First-principles data

r²SCAN+rVV10//rev-vdW-DF2 run on MoO2Br on the Mo/Si-terminated (110) surface of tetragonal MoSi2 (remark: the same calculation in rev-vdW-DF2 missed its lab check) finished: adsorption energy (negative values indicate binding) = -4.73 eV, formation energy w.r.t. Mo(s) + HBr(g) + H2O(g) + H2(g) = -2.86 eV
rev-vdW-DF2 run on MoOCl2 adsorbed on the Si-terminated Mo3Si(110) surface precovered with 17.7 Si atoms/nm², 1.35 nm² cell (remark: this method missed its lab check on clean surfaces; the search may have missed a lower arrangement of the layer) finished: adsorption energy (negative values indicate binding) = -3.44 eV
rev-vdW-DF2 run on Ni(iPr-dad)2 adsorbed on Ni(111), iPr-dad: 1,4-diisopropyl-1,4-diazabutadiene (remark: this method missed its lab check) finished: adsorption energy (negative values indicate binding) = -2.99 eV
RPBE//rev-vdW-DF2 run on IrCl(CO)3 adsorbate on the IrAl(110) slab with mixed Al–Ir termination and a pre-existing Cl adlayer of 5.9 atoms/nm², 1.02 nm² cell (remark: the same calculation in rev-vdW-DF2 missed its lab check on clean surfaces; the layer rearranges into a higher form than its reference, and a lower one may exist; an adsorbed state may be short-lived) finished: adsorption energy (negative values indicate binding) = 0.13 eV
RPBE-D3//r²SCAN+rVV10 run on SiHCl3 on an isolated monolayer of WS2, coverage 0.72 per nm², intact (remark: not checked against measurements) finished: E_ads (negative for stable adsorption) = -0.42 eV
HSE06-D3//r²SCAN+rVV10 run on XeF2 adsorbed on fluorinated bixbyite In2O3(111), with 3.4 bridging F per nm², coverage 0.56 per nm², intact (remark: not checked against measurements; at best metastable, as a reacted form is lower in r2SCAN+rVV10) finished: E_ads (negative for stable adsorption) = -0.82 eV
r²SCAN+rVV10 run on W(CO)6 adsorbed on aminated monoclinic HfO2(001), with 3.8 bridging NH2 and 3.8 bridging OH per nm², coverage 0.95 per nm², intact (remark: not checked against measurements; the surface is metastable, as it has a lower form; at best metastable, as a reacted form is lower in r2SCAN+rVV10) finished: E_ads (negative for stable adsorption) = -0.65 eV
rev-vdW-DF2 run on MoH2Cp2 adsorbed on Mo(110) precovered with 11.4 O per nm², 1.75 nm² cell (remark: this method missed its lab check on clean surfaces; an adsorbate's ring lies on the surface, and has nearly left its metal; the layer has a lower arrangement that the search missed) finished: adsorption energy (negative values indicate binding) = -2.33 eV
RPBE//rev-vdW-DF2 run on O2(ads) on Ir(211) at a preadsorbed hfac coverage of 1.6 nm⁻², 1.82 nm² cell, hfac: hexafluoroacetylacetonate (remark: the same calculation in rev-vdW-DF2 missed its lab check on clean surfaces) finished: adsorption energy (negative values indicate binding) = -2.23 eV
RPBE-D3//r²SCAN+rVV10 run on BCl3 adsorbed on bare GaSb(110), coverage 0.63 per nm², intact (remark: the same calculation in r2SCAN+rVV10 missed its lab check) finished: E_ads (negative for stable adsorption) = -0.64 eV
RPBE-D3//r²SCAN+rVV10 run on Hf(NEtMe)4 adsorbed on bare In0.5Ga0.5As(110), coverage 0.51 per nm², intact (remark: the same calculation in r2SCAN+rVV10 missed its lab check; the alloy is an ordered stand-in) finished: E_ads (negative for stable adsorption) = -1.18 eV
RPBE-D3//r²SCAN+rVV10 run on ZnEt2 adsorbed on bare β-Si3N4(10-10), coverage 0.76 per nm², intact (remark: not checked against measurements; at best metastable, as a reacted form is lower in r2SCAN+rVV10) finished: E_ads (negative for stable adsorption) = -1.40 eV
r²SCAN+rVV10 run on EtOH adsorbed on bare monoclinic ZrO2(001), coverage 0.93 per nm², intact (remark: the surface is metastable, as it has a lower form; at best metastable, as a reacted form is lower in r2SCAN+rVV10) finished: E_ads (negative for stable adsorption) = -1.78 eV
r²SCAN+rVV10//rev-vdW-DF2 run on PtCl2(CO)2 adsorbed on Si-terminated PtSi(011) (axes b < a < c) precovered with 2.5 H per nm², 1.58 nm² cell (remark: the same calculation in rev-vdW-DF2 missed its lab check on clean surfaces; a pose with a barely broken bond is lower; an adsorbed state may be short-lived; it may split as it lands) finished: adsorption energy (negative values indicate binding) = -2.26 eV
rev-vdW-DF2 run on I atom adsorbed on Ru(0001) at a PF3 precoverage of 2.9 nm⁻², 1.02 nm² cell (remark: this method missed its lab check on clean surfaces) finished: adsorption energy (negative values indicate binding) = -3.70 eV, adsorption energy relative to that on the clean surface (positive = destabilized) = 0.00 eV
RPBE//rev-vdW-DF2 run on F atom adsorbed on Rh(111) at a F precoverage of 9.9 nm⁻², 1.01 nm² cell (remark: the same calculation in rev-vdW-DF2 missed its lab check on clean surfaces) finished: adsorption energy (negative values indicate binding) = -2.38 eV, adsorption energy relative to that on the clean surface (positive = destabilized) = 0.84 eV
r²SCAN+rVV10//rev-vdW-DF2 run on Co(CO)3(NO) on Al/Co-terminated CoAl(110) with 4.4 preadsorbed CH3 per nm², 0.91 nm² cell (remark: the same calculation in rev-vdW-DF2 missed its lab check on clean surfaces; the layer rearranges into a higher form than its reference, and a lower one may exist; the slab's lower magnetic state isn't used) finished: adsorption energy (negative values indicate binding) = -2.80 eV
rev-vdW-DF2 run on adsorbed SiF3CH3 on Si/Ti-terminated Ti5Si3(0001) (remark: this method missed its lab check; the program warned about an electronic state) finished: adsorption energy (negative values indicate binding) = -1.39 eV, formation energy referenced to gas-phase CH4, SiH4, HF and H2 = -5.25 eV
RPBE//rev-vdW-DF2 run on AlH3(N(CH3)3) adsorbed on Al-terminated θ-CuAl2(001) precovered with 1.1 hfac per nm², 1.83 nm² cell, hfac: hexafluoroacetylacetonate (remark: the same calculation in rev-vdW-DF2 missed its lab check on clean surfaces) finished: adsorption energy (negative values indicate binding) = -1.01 eV
r²SCAN+rVV10//rev-vdW-DF2 run on cyclic CH(SiI3)CHCHCHCH adsorbed on the Si-terminated HfSi(210) surface (lattice parameters b < c < a) (remark: the same calculation in rev-vdW-DF2 missed its lab check) finished: adsorption energy (negative values indicate binding) = -2.63 eV, formation energy referenced to gas-phase HI, SiH4, CH4 and H2 = 1.86 eV
rev-vdW-DF2 run on HI adsorbate on D0₂₃-type ZrAl3(110), Al termination (remark: this method missed its lab check; some starts fell apart, so it may be short-lived) finished: adsorption energy (negative values indicate binding) = -0.38 eV
rev-vdW-DF2 run on adsorbed Al(CH3CH(CH2)CH3)F2 on the Al-terminated (100) facet of NiAl (remark: this method missed its lab check) finished: adsorption energy (negative values indicate binding) = -2.64 eV, formation energy w.r.t. Al(s) + CH4(g) + HF(g) + H2(g) = -2.76 eV
ωB97M-V//r²SCAN+rVV10 run on SiHCl3 adsorbed on Ge(100)-(2×1), with one OH and one H on each dimer, and every OH on the same side of the row, coverage 0.78 per nm², intact (remark: not checked against measurements; at best metastable, as a reacted form is lower in r2SCAN+rVV10) finished: E_ads (negative for stable adsorption) = -0.64 eV
RPBE-D3//r²SCAN+rVV10 run on SiHCl3 on the bare (110) surface of rutile SnO2, coverage 0.78 per nm², intact (remark: not checked against measurements; depends on the slab's thickness; at best metastable, as a reacted form is lower in r2SCAN+rVV10) finished: E_ads (negative for stable adsorption) = -0.71 eV
r²SCAN+rVV10 run on Si(CH3)2[N(CH3)2]2 adsorbed on the bare (111) surface of Pt, coverage 0.94 per nm², intact (remark: this method missed its lab check) finished: E_ads (negative for stable adsorption) = -2.08 eV
r²SCAN+rVV10 run on Ti(OiPr)4 adsorbed on bare TiN(111), ending in Ti, coverage 0.68 per nm², intact (remark: this method missed its lab check; may include a change of the slab's magnetic state; the slab's magnetism is unchecked; the slab's magnetism is probably much exaggerated; at best metastable, as a reacted form is lower in r2SCAN+rVV10) finished: E_ads (negative for stable adsorption) = -4.20 eV
RPBE//rev-vdW-DF2 run on atomic Cl adsorbed on Ni/Si-terminated NiSi(111) precovered with 1.9 (EtCp) per nm², 1.54 nm² cell (remark: the same calculation in rev-vdW-DF2 missed its lab check on clean surfaces) finished: adsorption energy (negative values indicate binding) = -3.55 eV
RPBE//rev-vdW-DF2 run on Co(tmeda)Cl2 adsorbed on Co/Si-terminated CoSi(100) precovered with 20.5 Co per nm², 1.56 nm² cell, tmeda: tetramethylethylenediamine (remark: the same calculation in rev-vdW-DF2 missed its lab check on clean surfaces; may include the slab's own magnetism; an adsorbed state may be short-lived; it may split as it lands) finished: adsorption energy (negative values indicate binding) = -1.09 eV
RPBE-D3//r²SCAN+rVV10 run on InMe3 adsorbed on bare amorphous Al2O3, coverage 0.90 per nm², intact (remark: not checked against measurements; partly dissociated, with a bond stretched by over 18%; one small patch, and a learned potential made the glass; at best metastable, as a reacted form is lower in r2SCAN+rVV10) finished: E_ads (negative for stable adsorption) = -1.52 eV
ωB97M-V//r²SCAN+rVV10 run on CF2 on clean InAs(110), coverage 0.64 per nm², intact (remark: the same calculation in r2SCAN+rVV10 missed its lab check; a bond of the surface opens) finished: E_ads (negative for stable adsorption) = -0.92 eV
rev-vdW-DF2 run on Ru(C6H6)(chd) adsorbed on Al-terminated RuAl(100) precovered with 1.9 CH3CH(CH2)CH3 per nm², 1.61 nm² cell, chd: 1,3-cyclohexadiene (remark: this method missed its lab check on clean surfaces) finished: adsorption energy (negative values indicate binding) = -0.78 eV
rev-vdW-DF2//r²SCAN+rVV10 run on SiMeCl3 adsorbed on Si(111), with one H on each top Si atom, coverage 0.87 per nm², intact (remark: not checked against measurements) finished: E_ads (negative for stable adsorption) = -0.29 eV